{"compound": "1T-HfSe2", "space_group": "P-3m1", "system": "+4.5% [1-100] uniaxial strain", "method": "HSE06+D3", "average lateral strain [%]": -0.714}
{"compound": "InPtSr", "space_group": "Pnma", "method": "HSEsol+SOC", "density of states within about 0.4 eV of the Fermi energy [states/eV per atom]": 0.437}
{"compound": "Al6Ni5", "space_group": "Immm", "method": "EAM (force field)", "mean atomic volume [A^3/atom]": 12.2}
{"compound": "Mn3N2", "space_group": "I4/mmm", "method": "OFR2", "net magnetization [μ_B/atom]": 1.37}
{"compound": "RhCoAgF6", "space_group": "P312", "method": "PBEsol+U", "max. atomic spin moment ms [Bohr magnetons]": 2.717}
{"compound": "PtBaTeS6", "space_group": "P312", "method": "DFT-r2SCAN", "mean atomic volume [A^3/atom]": 26.5}
{"compound": "Mo2SbTe3", "space_group": "P-3m1", "method": "r2SCAN+rVV10", "density of states within about 0.4 eV of the Fermi energy [states/eV per atom]": 0.728}
{"compound": "W5Mo7", "space_group": "P2/m", "system": "-1% biaxial strain in the (001) plane", "method": "DFT-PBEsol", "spectral reflectance at 589 nm [%]": 59.41, "k (589 nm)": 3.797, "index of refraction at 193 nm": 1.028, "k (193 nm)": 3.457}
{"compound": "CaLaGaSn", "space_group": "Amm2", "method": "DFT-r2SCAN", "density of states within about 0.2 eV of the Fermi energy [states/eV per atom]": 0.449, "average band velocity magnitude at EF [10⁵ m/s]": 3.289, "shear modulus (VRH average) [GPa]": 31.17, "Young's modulus (Voigt–Reuss–Hill average) [GPa]": 77.57, "Poisson's ratio (Hill)": 0.244, "vL (polycrystal) [km s⁻¹]": 4.217}
{"compound": "NpBr3", "space_group": "P6_3/m", "system": "(0001) plane strained biaxially by +2.4%, remaining dimensions unchanged", "method": "DFT-HSE06", "max. atomic spin moment ms [Bohr magnetons]": 3.850, "ΔE vs. the undeformed cell [meV/atom]": 5.853, "average in-plane normal stress (+ tensile, − compressive) [GPa]": 1.185}
{"compound": "CrAl4", "space_group": "I4/m", "method": "PBEsol+SOC", "density of states within about 0.2 eV of the Fermi energy [states/eV per atom]": 0.465, "max. atomic spin moment ms [Bohr magnetons]": 0.441, "maximum magnitude of the site-projected orbital moment [Bohr magnetons]": 0.006}
{"compound": "KNaNpCl6", "space_group": "Cm", "method": "DFT-HSE06", "max. atomic spin moment ms [Bohr magnetons]": 3.055}
{"compound": "NS3F", "space_group": "Pc", "method": "r2SCANh", "computed minimum direct energy gap [eV]": 3.054}
{"compound": "InGa4Al2As7", "space_group": "R3m", "method": "DFT-PBEsol", "remark": "doubtful: the gap is so narrow that the bands may be inverted", "electron band mass [mₑ]": 0.03}
{"compound": "Sn2InCu4Sb", "space_group": "Pmm2", "method": "DFT-PBEsol", "mean atomic volume [A^3/atom]": 17.8}
{"compound": "Na5InF8", "space_group": "R-3m", "system": "started as R-3m", "method": "DFT-PBEsol", "formation enthalpy [eV per atom]": -2.66}
{"compound": "ordered In0.5Al0.5Te", "space_group": "I-42d", "method": "mBJ+SOC", "electron band mass [mₑ]": 0.43}
{"compound": "Ti2GaCuO6", "space_group": "R3", "system": "under biaxial strain of -3.6% in the (10-10) plane", "method": "DFT-HSE06", "computed band gap Eg [eV]": 1.92}
{"compound": "NiCr3", "space_group": "Pm-3n", "system": "under biaxial strain of -1% in the (001) plane", "method": "DFT-PBEsol", "computed band gap Eg [eV]": 0.00}
{"compound": "BiZrSc", "space_group": "P4/nmm", "method": "vdW-DF3-opt2", "density of states within about 0.2 eV of the Fermi energy [states/eV per atom]": 0.940}
{"compound": "PdScLiGe", "space_group": "P-43m", "method": "SCAN", "density of states within about 0.4 eV of the Fermi energy [states/eV per atom]": 0.419}
{"compound": "AuV5C2", "space_group": "Immm", "method": "DFT-PBEsol", "formation enthalpy [eV per atom]": -0.39}
{"compound": "ordered Hf0.5Zr0.5Mn2", "space_group": "F-43m", "system": "UUDD spin arrangement", "method": "WC", "remark": "doubtful: it includes the strain energy of another functional's geometry", "relative total energy (ferromagnetic start = 0) [meV per Mn atom]": 28.95}
{"compound": "SnCo7", "space_group": "Fm-3m", "method": "PET-OMat-S (machine-learned potential)", "minimum optical phonon frequency ω_min at the Γ point (imaginary modes negative) [cm⁻¹]": 64.98}